chlorinated (-111) surface of monoclinic HfO₂ with terminal and bridging Cl coverages of 2.3 and 6.9 nm⁻², respectively, reaction Cl* + MoF6 → F* + MoF5Cl, 1.31 nm² cell
functional: r2SCAN+rVV10
remark: includes the strain of a crowded layer
F-Hf distance of the bond formed in the reaction, in the product geometry: 1.93 Å